Calculated properties

At the r2SCAN level, titanium oxybromide (Pmmn) (remark: doubtful: it includes the strain energy of another functional's geometry) shows an energy of formation of -2.4 eV/atom.
At the PET-OMat-S (machine-learned potential) level, BaCuCoAs2 (barium copper cobalt arsenide) (I-4m2) shows an energy of formation of -0.5 eV/atom.
According to PBEsol, zirconium dioxide (P42/nmc) (remark: doubtful: it includes the strain energy of another functional's geometry) has an energy of formation of -3.5 eV/atom. Measurements on ZrO2 (phase not stated) find a formation enthalpy of -1097.5 kJ/mol, or -3.7916 eV/atom (298 K).
According to WC, ordered CdS0.75Te0.25 (Pmm2) has an energy of formation of -0.5 eV/atom.
At the r2SCAN level, zinc-blende AlP (F-43m) (remark: doubtful: it includes the strain energy of another functional's geometry) shows an energy of formation of -0.7 eV/atom. As measured, it has a formation enthalpy of -166.5 kJ/mol (single crystal, 298 K).
At the PBE level, α-quartz GeO2 (P3221) shows an energy of formation of -1.6 eV/atom. In the lab, GeO2 (P3221) shows a formation enthalpy of -540.1 kJ/mol (quartz form, 298 K).
According to LDA, SrHfSb6 (strontium hafnium antimonide) (P4/mmm) has an energy of formation of -0.3 eV/atom.
According to LAK, GaAlO3 (Cm) (remark: doubtful: it includes the strain energy of another functional's geometry) has an energy of formation of -2.8 eV/atom.
According to PBEsol, Mg2CdZn3O6 (magnesium cadmium zinc oxide) (P31m) has an energy of formation of -1.8 eV/atom.
At the WC level, intermetallic Ta2NbAl9 (C2/m) (remark: doubtful: it includes the strain energy of another functional's geometry) shows an energy of formation of -0.3 eV/atom.
According to PBE, Ti2NP (R-3m) has an energy of formation of -1.3 eV/atom.
According to PBEsol, ordered Li0.5Na1.5O (Ibam) (remark: doubtful: it includes the strain energy of another functional's geometry) has an energy of formation of -1.2 eV/atom.
At the SevenNet-0 (machine-learned potential) level, Hf2GeSiO8 (C2/m) shows an energy of formation of -2.8 eV/atom.
According to PBEsol, intermetallic TiW2 (Fmmm) (remark: doubtful: it includes the strain energy of another functional's geometry) has an energy of formation of 0.0 eV/atom.
At the SevenNet-l3i5 (machine-learned potential) level, Al5P4As (R3m) shows an energy of formation of -0.6 eV/atom.
According to PET-MAD-S 1.6 (machine-learned potential), intermetallic W2Mo (Cmme) has an energy of formation of 0.0 eV/atom.
According to RPBE+D3, Al6N3AsP2 (P31m) (remark: doubtful: it includes the strain energy of another functional's geometry) has an energy of formation of -0.6 eV/atom.
According to SevenNet-l3i5+D3(BJ) (machine-learned potential), MgCdCl4 (C2/m) has an energy of formation of -1.6 eV/atom.
According to PET-OMat-S (machine-learned potential), intermetallic MnFe3 (R-3m) has an energy of formation of 0.1 eV/atom.
According to LDA, Ga2AlN3 (gallium aluminum nitride) (Immm) (remark: doubtful: it includes the strain energy of another functional's geometry) has an energy of formation of -0.8 eV/atom.
At the PBEsol level, lithium bismuthate (R-3) shows an energy of formation of -1.2 eV/atom.
At the PBE+D3(BJ) level, ZrPtSe2Te2 (Pm) shows an energy of formation of -0.7 eV/atom.
According to r2SCAN+D3(BJ), iridium oxide (P42/mnm) has an energy of formation of -0.9 eV/atom. When it is measured, the formation enthalpy is -240.2 kJ/mol.
At the PET-MAD-S 1.6 (machine-learned potential) level, CdSbS2Br (C2/m) shows an energy of formation of -0.7 eV/atom.